DFT results

At the PBEsol level, an isolated sheet of As4Se3S3 (uniaxial Δa/a_0 = +4%, with a the shortest lattice vector) shows a mean electron effective mass of 0.92 electron masses. At the PBE level, Al4PAs3 [Cm] (remark: doubtful) shows a mean electron effective mass of 0.32 electron masses. According to PBE, Al2InP3 [P3m1] has a mean electron effective mass of 0.36 electron masses. According to r2SCAN, Ba2SrTi3O9 [Cm] (-0.5% biaxial strain in the (001) plane) has a mean electron effective mass of 0.83 electron masses. At the PW91 level, Cd2PbSeTe2 [Imm2] shows a mean electron effective mass of 0.35 electron masses. At the LDA level, InScO3 [R3c] (remark: doubtful) shows a mean electron effective mass of 0.40 electron masses. At the GLLB-SC level, indium oxide [Fdd2] shows a mean electron effective mass of 0.22 electron masses. In experiments on In2O3 (Ia-3), the electron mass is 0.3 m_e (crystalline). According to PBE, BeCd3S2Se2 [Cmm2] has a mean electron effective mass of 0.14 electron masses. According to GLLB-SC, Sn3Ge3N8 [C2] (+1% uniaxial strain along [100], other dimensions held) has a mean electron effective mass of 0.15 electron masses. At the WC level, hexagonal Na3Sb [P63/mmc] (+1.5% biaxial strain in the (0001) plane) shows a mean electron effective mass of 0.06 electron masses. At the PBEsol level, Mo2TlScO8 [P-3m1] (remark: doubtful) shows a mean electron effective mass of 1.30 electron masses. According to rev-vdW-DF2, In2Sc2YN5 [Immm] (+1.6% biaxial strain parallel to (001)) has a mean electron effective mass of 0.15 electron masses. According to PBE, GaInO3 [Cm] ([010] axis strained uniaxially by -2%) has a mean electron effective mass of 0.18 electron masses. At the r2SCAN level, GaAlN2 [P3m1] (+1% biaxial strain in the (0001) plane, other dimensions held) shows a mean electron effective mass of 0.23 electron masses. At the PBEsol level, NbBi2LiO6 [Pm] (remark: doubtful) shows a mean electron effective mass of 0.97 electron masses. At the rev-vdW-DF2 level, MoW3S2Se6 [P3m1] (+2.4% uniaxial deformation along [11-20], cell otherwise fixed) (remark: doubtful) shows a mean electron effective mass of 0.48 electron masses.